Calculated properties

tetragonal K6Mn2O5 (P42/mnm, no. 136); PBE+U; maximum spin magnetic moment on a single atom: 4.400 Bohr magnetons
tetragonal Na2VGeO5 (P4/nmm, no. 129); PBE+U; maximum spin magnetic moment on a single atom: 1.040 Bohr magnetons
triclinic Na2LiNi3O6 (P-1, no. 2); DFT-r2SCAN; maximum spin magnetic moment on a single atom: 0.851 Bohr magnetons
cubic Co2FeSn (Fm-3m, no. 225), same cell size and shape as Os2FeSn; DFT-PBEsol; maximum spin magnetic moment on a single atom: 3.093 Bohr magnetons
cubic Eu6Zn23Sb (Fm-3m, no. 225); PBE+U; maximum spin magnetic moment on a single atom: 6.720 Bohr magnetons
cubic Cs2OsBr6 (Fm-3m, no. 225); HSEsol; maximum spin magnetic moment on a single atom: 1.288 Bohr magnetons
cubic SrVO3 (Pm-3m, no. 221); BLYP (remark: doubtful); maximum spin magnetic moment on a single atom: 0.247 Bohr magnetons
La3NiMnO8 (Cmcm); PBE+U; maximum spin magnetic moment on a single atom: 1.970 Bohr magnetons
NaTiSi2O6 (C2/c), +1.5% uniaxial strain along [100], other dimensions held; DFT-PBE; maximum spin magnetic moment on a single atom: 0.837 Bohr magnetons; strain-induced change in total energy: 1.292 meV atom⁻¹; longitudinal stress in uniaxial tension (+) or compression (−): 2.869 GPa
tetragonal MnGa2Ge (P42/mnm, no. 136); DFT-PBE; maximum spin magnetic moment on a single atom: 0.000 Bohr magnetons
CsKCrO3 (Cmce); DFT-r2SCAN; maximum spin magnetic moment on a single atom: 1.750 Bohr magnetons
rhombohedral LaMnO3, FM ordering; DFT-PBE; maximum spin magnetic moment on a single atom: 3.414 Bohr magnetons; vs experiment: LaMnO3 (orthorhombic, Pnma): ordered moment 3.87 μB (for Mn)